Simulation summary

Calculations on AlN (space group Fm-3m) (-1.5% biaxial strain in the (111) plane) with r2SCAN yield a unit-cell edge length a of 3.997 Å, a ρ of 4.266 g/cm³, a mean NN distance of 1.998 Å, a shortest Al–neighbor distance in the first coordination shell of 1.998 Å, a distance from aluminum to the furthest atom in its first coordination sphere of 1.998 Å and an ε<sub>zz</sub> (z normal to the (111) plane) of 0.217 %. Experimentally, unstrained AlN (P63mc) has a density of 3.3 g/cm³ (ceramic, AlN > 97%). Experimentally, unstrained AlN (rock-salt, Fm-3m) has a = 4.05 Å.
Calculations on BAl<sub>2</sub>P<sub>3</sub> (space group Immm, No. 71) with HSE06 yield a minimum optical phonon frequency ω<sub>min</sub> at the Γ point (imaginary modes negative) of -552.7 cm-1.